When Mo₂TaW in P4/mmm, No. 123 is calculated with r²SCAN, the bulk modulus K is 269 GPa.

We ran r2SCAN+rVV10 on the 121Sb Mössbauer spectrum of Ba2Sn2Sb3 in C2/m and found that its mean IS (vs. InSb) is -0.64 mm/s.

We ran r²SCAN on CrRuV in P3m1, No. 156 and found that its magnetization M is 0.3 μB/atom.

When BaOTeZn in Cmcm, No. 63 is calculated with r2SCAN+rVV10, the electric field gradient Vzz at Ba is 7.74 ×10²¹ V/m², the (Vxx − Vyy)/Vzz at the Ba site is 0.50, the magnitude of the Ba quadrupole coupling constant is 44.2 MHz, the maximum barium nuclear quadrupole resonance (NQR) frequency is 23.0 MHz, the electric field gradient Vzz at Zn is 1.93 ×10²¹ V/m² and the (Vxx − Vyy)/Vzz at the Zn site is 0.66.